Compound	Space group	Functional	Result
Sc3SiN2	P63/mmc, #194	r2SCAN+rVV10	K_0 156 GPa
Pa3Pd7P4(001) surface	C2/m, #12	DFT (r2SCAN)	surface formation energy 1.29 J/m2